Task: estimate the r2SCAN+rVV10 result for monoclinic Ag₁₆Hg₈CoSn₇Se₈S₂₄ (Cm).
Answer: calculated VBM–CBM gap 0.0 eV

Q: What does r2SCAN give for the orthorhombic Hf₃CN₂(010) surface (Immm)?
A: The surface energy is 1.8 J/m2.

Task: estimate the r2SCAN+rVV10 result for Cd4Se3S (P-43m).
Answer: rigidity modulus 15 GPa and E 41 GPa

Task: estimate the r2SCAN result for cubic RuSeS (P2₁3).
Answer: optical dielectric constant calculated with r2SCAN 15.47